Formula & Case & Functional & Remark & log k (base 10, k in s⁻¹) for the surface reaction from the adsorbed state at 250 °C \\
\hline
amorphous HfO2 with 6.7 OH per nm² & reaction O-H* + Hf(NMe2)4 → O-Hf(NMe2)3* + HNMe2 (Hf(NMe2)4 = tetrakis(dimethylamido)hafnium) at a full inhibitor layer of pinacolborane (bound by HBpin + H* → BC6H12O2* + H2; 3.3 per nm²), 1.19 nm² cell, gas at 10 Pa & transition-state theory on ωB97M-V//r²SCAN+rVV10 & not checked against measurements; from a constrained structure, not a true saddle; one patch of a glass that a learned potential made; with estimated vibrations & -48.5 \\